missing N atom near the SiO2-on-Si3N4 interface, 3-coordinated site (all Si) in amorphous Si3N4, 5.0 Å away from interface 2; HISS (remark: one site in one model; shallow levels aren't counted); stable charge with the Fermi level at the VBM of amorphous Si3N4 1 e; stable charge with the Fermi level at the CBM of amorphous Si3N4 -2 e